Within MS0, HfTiSn2C4 in P3m1 is found to have a hole effective mass (harmonic mean over directions) of 0.479 m_e. SnSi5 in I-4m2 was studied in TASK, where its hole effective mass (harmonic mean over directions) equals 0.183 m_e. Ba2CdIn2O6 in C2/m was studied in BEEF-vdW (remark: doubtful), where its hole effective mass (harmonic mean over directions) equals 3.237 m_e. Within HISS+SOC, Li2HgSiS2Se2 in Fmm2 (remark: doubtful) is found to have a hole effective mass (harmonic mean over directions) of 0.887 m_e. Within mBJ, Pb3CdSe4 in C2/m is found to have a hole effective mass (harmonic mean over directions) of 0.285 m_e. Ba6S5Te in C2/m was studied in DFT (LDA), where its hole effective mass (harmonic mean over directions) equals 0.525 m_e. SrPb3O4 in Pm was studied in rVV10 (remark: doubtful), where its hole effective mass (harmonic mean over directions) equals 0.673 m_e. Within r2SCAN+rVV10+SOC, KCdP in P6_3/mmc is found to have a hole effective mass (harmonic mean over directions) of 0.148 m_e. Within vdW-DF-cx, BaSrHf3Se8 in Cm (remark: doubtful) is found to have a hole effective mass (harmonic mean over directions) of 0.726 m_e. Within r2SCAN+SOC, BePbS2 in Pmc2_1 (remark: doubtful) is found to have a hole effective mass (harmonic mean over directions) of 0.955 m_e. MgZrIrAl in F-43m was studied in TM, where its hole effective mass (harmonic mean over directions) equals 0.630 m_e. Within DFT-r2SCAN, Ba2AlO3Cl in P4/nmm is found to have a hole effective mass (harmonic mean over directions) of 1.536 m_e. Ba4AsBr2Cl3 in Imm2 was studied in DFT-r2SCAN (remark: doubtful), where its hole effective mass (harmonic mean over directions) equals 0.957 m_e. Within DFT-PBEsol, KNa2SbO4 in I-42m (remark: doubtful) is found to have a hole effective mass (harmonic mean over directions) of 4.381 m_e. Within DFT-r2SCAN, Na2Li4PSb in Pmm2 is found to have a hole effective mass (harmonic mean over directions) of 0.425 m_e. Within DFT-r2SCAN, Cu2Al2S3O in Pm (remark: doubtful) is found to have a hole effective mass (harmonic mean over directions) of 1.170 m_e. Cs5F4Cl in C2/m was studied in rMS-RPBEl (remark: doubtful), where its hole effective mass (harmonic mean over directions) equals 5.843 m_e. Ir4Bi4TeSe3 in R3 was studied in optB88-vdW, where its hole effective mass (harmonic mean over directions) equals 0.352 m_e, its VRH shear modulus G equals 63.40 GPa, its VRH-averaged elastic modulus E equals 158.7 GPa, its elastic stiffness coefficient c11 equals 191.0 GPa and its elastic stiffness coefficient c12 equals 65.37 GPa. Within r2SCAN+D3(BJ)-ATM, KIrS2 in R-3m is found to have a hole effective mass (harmonic mean over directions) of 0.879 m_e. Within DFT-PBEsol, AgKH2 in R3m is found to have a hole effective mass (harmonic mean over directions) of 0.793 m_e. MgZn2WN4 in I-42m was studied in BLYP (remark: doubtful), where its hole effective mass (harmonic mean over directions) equals 0.902 m_e. Within DFT-PBEsol, LiInGe2O6 in R3 is found to have a hole effective mass (harmonic mean over directions) of 2.024 m_e, a VRH shear modulus G of 95.31 GPa, a VRH-averaged elastic modulus E of 241.2 GPa, an elastic stiffness coefficient c11 of 325.8 GPa and an elastic stiffness coefficient c12 of 128.6 GPa. In2AuAlSb2P2 in P1 was studied in r2SCAN+rVV10, where its hole effective mass (harmonic mean over directions) equals 0.467 m_e. Within DFT-PBEsol, Al5PAsSb3 in R3m is found to have a hole effective mass (harmonic mean over directions) of 0.212 m_e, a VRH shear modulus G of 32.71 GPa, a VRH-averaged elastic modulus E of 83.22 GPa, an elastic stiffness coefficient c11 of 108.9 GPa and an elastic stiffness coefficient c12 of 37.88 GPa. Within AK13, In2GaAl3P6 in P-4m2 is found to have a hole effective mass (harmonic mean over directions) of 0.402 m_e. InGaAlPTe3 in Cm was studied in DFT-HSE06 (remark: doubtful), where its hole effective mass (harmonic mean over directions) equals 0.391 m_e. Within DFT-r2SCAN, Rb2AgCuTe2 in P-6m2 is found to have a hole effective mass (harmonic mean over directions) of 0.192 m_e. ordered ZnS0.4Te0.6 in R3m was studied in r2SCAN+D3(BJ), where its hole effective mass (harmonic mean over directions) equals 0.280 m_e. Zn6Te5S in Cm was studied in r2SCAN+D3(BJ), where its hole effective mass (harmonic mean over directions) equals 0.315 m_e, its highest zone-center phonon frequency of the computed cell equals 281.7 cm⁻¹ and its alloy formation enthalpy from the R-3m parent compounds ZnTe and ZnS equals 14.7 meV per atom. Within DFT-PBEsol, Tl3PS3 in R3m is found to have a hole effective mass (harmonic mean over directions) of 0.576 m_e, a VRH shear modulus G of 3.02 GPa, a VRH-averaged elastic modulus E of 8.73 GPa, an elastic stiffness coefficient c11 of 32.67 GPa and an elastic stiffness coefficient c12 of 23.61 GPa. KCuS in P6_3/mmc was studied in LMBJ, where its hole effective mass (harmonic mean over directions) equals 0.544 m_e. GaAlPSb in Pmm2 was studied in MS0, where its hole effective mass (harmonic mean over directions) equals 0.186 m_e.